DFT results

Within r2SCAN on r2SCAN+rVV10 geometries, a surface Al atom (bonded to 9 Al, and to Si of the adsorbate; 0.2 Å above the adsorbate-free surface's top heavy atom) beside intact adsorbed SiH2Cl2 on pristine aluminum (111) substrate (coverage 0.91 per nm²) (remark: partly dissociated, with a bond stretched by over 18%; at best metastable, as a reacted form is lower) is found to have a ground-state Bader charge of Al of 0.54 e and a Q_Bader of Al (final state, incl. core-hole charge) of -1.01 e.
One H2O molecule in a-SiC:H (42 at.% H, Si40C44H60) (at one cell's lowest site, centred 2.45 Å from the nearest atom of the undisturbed glass, closest contact H to H 1.74 Å) was studied in r2SCAN+rVV10 (remark: not checked against measurements; the glass is a bond-switching model), where its energy of solution from the gas phase (negative if energetically favourable) equals -0.42 eV and its zero-point energy (ZPE) contribution to the energy of solution equals 0.08 eV.
the reaction H2* → 2 H* on Ru(0001) precovered with 7.9 O per nm² (1.02 nm² cell) was studied in rev-vdW-DF2 (remark: this method missed its lab check on clean surfaces' barriers), where its energy barrier for the surface reaction from the adsorbed initial state equals 0.16 eV, its reverse reaction barrier with respect to separately adsorbed products equals 0.24 eV, its transition-state energy referenced to the vapour-phase reactant equals -0.18 eV and its change in apparent activation energy relative to the clean surface, both measured from the gas phase equals 0.31 eV.
Within PBEsol ΔSCF on r2SCAN geometries, the (F_O–Zn_Al) defect complex in sapphire (Al2O3) (charge 0, atom: Al with 5 O at 1.84 to 1.95 Å and 1 F at 1.89 Å, 1.9 Å from the defect) (remark: such values missed their lab check, which had only other elements) is found to have an Al 2p core-electron binding energy shift (ΔCEBE) relative to the pristine lattice of 0.40 eV.